According to r²SCAN + T-matrix and Boltzmann transport, a Bi atom occupying a Si lattice site (Bi_Si) in 3C-silicon carbide (space group F-43m, #216) (defect charge +1, concentration 1e20 cm⁻³, carrier-phonon scattering not included) (remark: this method missed its lab check on dopants that give free carriers; the defect's scattering is probably a little low) has an average rate of phonon scattering by defects at 2 THz from bond-stiffness changes alone of 0.030 ns⁻¹, an average rate of phonon scattering by defects at 3 THz from bond-stiffness changes alone of 0.21 ns⁻¹, an average rate of phonon scattering by defects at 4 THz from bond-stiffness changes alone of 0.97 ns⁻¹, an average rate of phonon scattering by defects at 6 THz from bond-stiffness changes alone of 12 ns⁻¹, an average rate of phonon scattering by defects at 8 THz from bond-stiffness changes alone of 83 ns⁻¹ and an average rate of phonon scattering by defects at 12 THz from bond-stiffness changes alone of 31 ns⁻¹.